Simulation summary

Al0.25Ga0.75N capped with Si3N4 on its polar surfaces, interstitial H (charge -1; 5.4 Å into the amorphous Si3N4 from the interface at the N face (000-1) of Al0.25Ga0.75N; nearest its centre are H at 0.0 Å, Si at 1.4 Å and H at 1.7 Å) in a stack by PBEsol on HSE06 geometries (remark: atoms' shifts narrowly missed their lab check; one small model of the interface; includes a wider rearrangement of the stack) => initial-state Si 2p binding-energy shift caused by the defect (one atom 1.4 Å from the defect's centre) -1.35 eV, initial-state N 1s binding-energy shift caused by the defect (one atom 2.1 Å from the defect's centre) -0.42 eV, initial-state N 1s binding-energy shift caused by the defect (one atom 2.3 Å from the defect's centre) -0.48 eV, initial-state N 1s binding-energy shift caused by the defect (one atom 2.4 Å from the defect's centre) -2.03 eV, initial-state N 1s binding-energy shift caused by the defect (one atom 2.5 Å from the defect's centre, the lower in value of 2 sorts there) -0.71 eV, initial-state N 1s binding-energy shift caused by the defect (one atom 2.5 Å from the defect's centre, the higher in value of 2 sorts there) -0.48 eV
SiO2/Si0.75Ge0.25(001) system with the in-plane lattice parameter fixed to that of Si, Si vacancy (charge 0; 2.0 Å into the Si0.75Ge0.25 from the interface; nearest its centre are Si at 0.8 Å, Si at 2.2 Å and Si at 2.3 Å) in a stack by PBEsol on HSE06 geometries (remark: atoms' shifts narrowly missed their lab check; one small model of the interface; the alloy is an ordered stand-in; atoms move off their sites) => initial-state Si 2p binding-energy shift caused by the defect (one atom 3.9 Å from the defect's centre, the higher in value of 2 sorts there) -0.06 eV, initial-state Ge 2p binding-energy shift caused by the defect (one atom 4.0 Å from the defect's centre) -0.11 eV, initial-state Si 2p binding-energy shift caused by the defect (one atom 4.0 Å from the defect's centre, the lower in value of 2 sorts there) 0.05 eV, initial-state Si 2p binding-energy shift caused by the defect (one atom 4.0 Å from the defect's centre, the higher in value of 2 sorts there) 0.15 eV, initial-state Si 2p binding-energy shift caused by the defect (one atom 4.3 Å from the defect's centre) 0.05 eV
SiO2 on Si(110), interstitial O (charge 0; 0.3 Å into the Si from the interface; nearest its centre are O at 0.0 Å, Si at 1.6 Å and Si at 1.6 Å) in a stack by PBEsol on HSE06 geometries (remark: atoms' shifts narrowly missed their lab check; one small model of the interface) => initial-state Si 2p binding-energy shift caused by the defect (one atom 3.4 Å from the defect's centre, the higher in value of 2 sorts there) -0.09 eV, initial-state O 1s binding-energy shift caused by the defect (one atom 3.5 Å from the defect's centre) -0.03 eV, initial-state O 1s binding-energy shift caused by the defect (one atom 3.6 Å from the defect's centre) -0.01 eV, initial-state Si 2p binding-energy shift caused by the defect (one atom 3.7 Å from the defect's centre) -0.02 eV, initial-state O 1s binding-energy shift caused by the defect (one atom 3.8 Å from the defect's centre) -0.01 eV, initial-state Si 2p binding-energy shift caused by the defect (mean over 2 atoms 4.0 Å from the defect's centre) -0.06 eV
amorphous SiO2 on single-layer MoS2, O vacancy (charge 0; 1.8 Å into the amorphous SiO2 from the interface; nearest its centre are Si at 1.3 Å, Si at 1.6 Å and O at 2.2 Å) in a stack by PBEsol on HSE06+D3(BJ) geometries (remark: atoms' shifts narrowly missed their lab check; one small model of the interface) => initial-state Si 2p binding-energy shift caused by the defect (one atom 1.3 Å from the defect's centre) -0.33 eV, initial-state Si 2p binding-energy shift caused by the defect (one atom 1.6 Å from the defect's centre) -0.32 eV, initial-state O 1s binding-energy shift caused by the defect (one atom 2.2 Å from the defect's centre) -0.03 eV, initial-state O 1s binding-energy shift caused by the defect (one atom 2.4 Å from the defect's centre) 0.05 eV, initial-state O 1s binding-energy shift caused by the defect (one atom 2.6 Å from the defect's centre) -0.04 eV, initial-state O 1s binding-energy shift caused by the defect (mean over 2 atoms 2.7 Å from the defect's centre, the lower in value of 2 sorts there) -0.11 eV
Si3N4 on Si(001), Si vacancy (charge 0; 9.3 Å into the Si from the interface; nearest its centre are Si at 2.0 Å, Si at 2.1 Å and Si at 2.1 Å) in a stack by PBEsol on HSE06 geometries (remark: atoms' shifts narrowly missed their lab check; one small model of the interface) => initial-state Si 2p binding-energy shift caused by the defect (one atom 4.3 Å from the defect's centre) -0.03 eV
SiO2/4H-SiC(1-100) interface, O vacancy (charge 0; 4.6 Å into the amorphous SiO2 from the interface; nearest its centre are Si at 1.5 Å, Si at 1.5 Å and O at 2.5 Å) in a stack by PBEsol on HSE06 geometries (remark: atoms' shifts narrowly missed their lab check; one small model of the interface) => initial-state Si 2p binding-energy shift caused by the defect (one atom 1.5 Å from the defect's centre, the lower in value of 2 sorts there) -0.05 eV, initial-state Si 2p binding-energy shift caused by the defect (one atom 1.5 Å from the defect's centre, the higher in value of 2 sorts there) 0.02 eV, initial-state O 1s binding-energy shift caused by the defect (one atom 2.5 Å from the defect's centre) 0.04 eV, initial-state O 1s binding-energy shift caused by the defect (mean over 2 atoms 2.6 Å from the defect's centre) 0.07 eV, initial-state O 1s binding-energy shift caused by the defect (one atom 2.7 Å from the defect's centre, the lower in value of 2 sorts there) -0.03 eV, initial-state O 1s binding-energy shift caused by the defect (mean over 2 atoms 2.7 Å from the defect's centre, the higher in value of 2 sorts there) 0.05 eV
HfO2/SiO2 on Si0.75Ge0.25(001) strained to Si, C on Si's site with added H (charge -1; 3.0 Å into the Si0.75Ge0.25 from the Si0.75Ge0.25/SiO2 interface at the channel's upper face; nearest its centre are C at 0.6 Å, H at 0.6 Å and Si at 2.1 Å) in a stack by PBEsol on HSE06 geometries (remark: atoms' shifts narrowly missed their lab check; one small model of the interface; the alloy is an ordered stand-in) => initial-state Si 2p binding-energy shift caused by the defect (mean over 3 atoms 2.1 Å from the defect's centre) 0.05 eV, initial-state Si 2p binding-energy shift caused by the defect (one atom 2.6 Å from the defect's centre) -1.37 eV, initial-state Ge 2p binding-energy shift caused by the defect (one atom 3.6 Å from the defect's centre) -0.29 eV, initial-state Si 2p binding-energy shift caused by the defect (one atom 3.6 Å from the defect's centre) -0.22 eV, initial-state Ge 2p binding-energy shift caused by the defect (one atom 3.7 Å from the defect's centre) -0.30 eV, initial-state Si 2p binding-energy shift caused by the defect (one atom 3.7 Å from the defect's centre) -0.18 eV
HfO2/SiO2 gate stack on Si(001), O vacancy (charge 0; 0.2 Å into the Si from the Si/SiO2 interface at the channel's lower face; nearest its centre are Si at 1.3 Å, Si at 1.3 Å and O at 2.3 Å) in a stack by PBEsol on HSE06 geometries (remark: atoms' shifts narrowly missed their lab check; one small model of the interface) => initial-state Si 2p binding-energy shift caused by the defect (one atom 1.3 Å from the defect's centre, the lower in value of 2 sorts there) -0.23 eV, initial-state Si 2p binding-energy shift caused by the defect (one atom 1.3 Å from the defect's centre, the higher in value of 2 sorts there) -0.17 eV, initial-state O 1s binding-energy shift caused by the defect (one atom 2.3 Å from the defect's centre) 0.05 eV, initial-state O 1s binding-energy shift caused by the defect (one atom 2.4 Å from the defect's centre) 0.02 eV, initial-state O 1s binding-energy shift caused by the defect (one atom 2.9 Å from the defect's centre) -0.01 eV, initial-state Si 2p binding-energy shift caused by the defect (one atom 3.0 Å from the defect's centre, the lower in value of 2 sorts there) -0.01 eV
Si4O5N2/Si(001) interface, O vacancy with added NH (charge 0; 0.2 Å into the amorphous Si4O5N2 from the interface; nearest its centre are H at 0.5 Å, N at 0.5 Å and Si at 1.9 Å) in a stack by PBEsol on HSE06 geometries (remark: atoms' shifts narrowly missed their lab check; one small model of the interface) => initial-state Si 2p binding-energy shift caused by the defect (mean over 2 atoms 3.8 Å from the defect's centre) 0.00 eV, initial-state N 1s binding-energy shift caused by the defect (one atom 4.0 Å from the defect's centre) 0.07 eV
SiO2 with an underlying Si3N4 layer, interstitial O (charge +1; spin moment 1 μB; 2.9 Å into the amorphous Si3N4 from the interface; nearest its centre are O at 0.0 Å, Si at 1.6 Å and Si at 1.6 Å) in a stack by PBEsol on HSE06 geometries (remark: atoms' shifts narrowly missed their lab check; one small model of the interface; atoms move off their sites) => initial-state Si 2p binding-energy shift caused by the defect (one atom 3.4 Å from the defect's centre, the higher in value of 2 sorts there) 0.34 eV, initial-state O 1s binding-energy shift caused by the defect (one atom 3.4 Å from the defect's centre) 0.34 eV, initial-state Si 2p binding-energy shift caused by the defect (one atom 3.5 Å from the defect's centre) 0.61 eV